Computed values

When the N-O pair (N off-centre on a vacant Ni site and O off-centre on a vacant Ni site) in NiSi (space group Pnma) (MnP type structure, 96-site supercell, 3.24 Å apart, on lattice sites 3.34 Å apart, sharing 1 host neighbour, N beside 3 Si and 1 Ni, O beside 3 Si) is calculated with PBEsol on rescaled r²SCAN geometries (remark: not checked against measurements; may include binding to the vacancies beside the guests; the interaction reaches far, so further shells and periodic images may matter), the binding energy (positive for attraction) is -0.399 eV. When a pair of substitutional ruthenium (replacing molybdenum) and interstitial carbon atoms in Mo (molybdenum) (space group Im-3m, no. 229) (separated by 2.11 Å, 4 host atoms adjacent to both, 5 Mo around C, 108-site supercell) is calculated with RPBE on rescaled r²SCAN geometries (remark: not checked against measurements; may not be converged with the k-mesh), the binding energy (positive for attraction) is -0.021 eV. We ran RPBE on rescaled r²SCAN geometries on the Rh-N pair (Rh on Cu's site and interstitial N) in Cu (space group Fm-3m) (108-site supercell) (remark: not checked against measurements) and found that its E_bind for the most energetically favourable geometry found (positive if bound) is 0.158 eV. We ran PBEsol on rescaled r²SCAN geometries on the N-O interstitial pair in Ru (ruthenium) (space group P6_3/mmc, no. 194) (supercell of 96 sites, d(N–O) = 2.48 Å, 2 host neighbors in common, CN(N–Ru) = 6, CN(O–Ru) = 4) (remark: not checked against measurements) and found that its binding energy (positive for attraction) is -0.166 eV.